With optB88-vdW//rev-vdW-DF2, we obtain for the decomposition of AlH(CH3)2* to Al(CH3)2* + H* over Al/Ir-terminated IrAl(110) in the presence of coadsorbed CH3 (7.8 nm⁻²) (lateral cell area: 1.02 nm²) (remark: this method puts whole depositions too far uphill; an adsorbed state may be short-lived) a reaction energy (each species adsorbed separately) of -0.27 eV.
With optB88-vdW//rev-vdW-DF2, we obtain for the surface reaction W(C2H5)Cl4* + H* ⟶ WCl4* + C2H6* on the W(110) slab (remark: this method puts whole depositions too far uphill) a reaction energy (each species adsorbed separately) of 0.09 eV.
With rev-vdW-DF2//r2SCAN+rVV10, we obtain for the reaction In(CH3)3(g) → In(CH3)2* + CH3* (dissociative adsorption) at neighbouring atoms of two dimers in one row (bare Si and bare Si) on H-terminated Si(001)-(2×1) except at the reaction site (lateral cell area of 2.36 nm²) (remark: not checked against measurements) a reaction energy (from the separated reactants to the product) of -3.20 eV.
Calculations on the decomposition of the OH adsorbate to H and O adatoms on mixed Si/Ti-terminated Ti5Si3(0001) with rev-vdW-DF2 (remark: not checked against measurements; the program warned about an electronic state; an adsorbed atom has sunk below the surface) yield a reaction energy (each species adsorbed separately) of -2.46 eV.
With rev-vdW-DF2//r2SCAN+rVV10, we obtain for the reaction O-H* + O-Hf(OtBu)3* → (O)2Hf(OtBu)2* + tBuOH (later ligand exchange; following O-H* + Hf(OtBu)4 → O-Hf(OtBu)3* + tBuOH; the grafted Hf is bonded to two O of the surface) on hydroxylated monoclinic-phase HfO2 (-111), OH site density 2.3 per nm² terminal plus 2.3 per nm² bridging (lateral cell area of 1.31 nm²) (remark: not checked against measurements) a reaction energy (to the separated products, at the best site found) of 1.62 eV.
With rev-vdW-DF2, we obtain for the Cp-forming step cyclo[CH(SiI3)CHCHCHCH]* → (Cp)* + SiI3* at the Si-terminated ZrSi2(021) surface (c < a < b axis convention) (remark: not checked against measurements) a reaction energy (each species adsorbed separately) of -0.66 eV.
Calculations on HfF2* + H* → HfF* + HF* on the Si-terminated HfSi(210) surface (b < c < a) with optB88-vdW//rev-vdW-DF2 (remark: this method puts whole depositions too far uphill) yield a reaction energy (each species adsorbed separately) of 2.39 eV.
Calculations on the reaction Si(CH3)3(N(C(CH3)(NCH3))(CH3))* → Si(CH3)2(N(C(CH3)(NCH3))(CH3))* + CH3* on Co(0001) with optB88-vdW//rev-vdW-DF2 (remark: not checked against measurements) yield a reaction energy (each species adsorbed separately) of -0.66 eV.